Within EAM (force field), Cu4PtAg4 (space group I4/mmm) is found to have a mean atomic volume of 15 Å³/atom.
The (0 0 1) face of clinopyroxene SrCoGe₂O₆ (d_slab = 10.5 Å) was studied in r2SCAN, where its ionization energy equals 4.6 eV.